Computed values

| Compound | Space group | Case | Theory | Density of states within about 0.4 eV of the Fermi level [states/eV per atom] |
|---|---|---|---|---|
| cubic CuNi₄Sc | F4̄3m, No. 216 | neutral scandium-on-copper antisite (Sc_{Cu}), 24-atom cell | TM | 0.843 |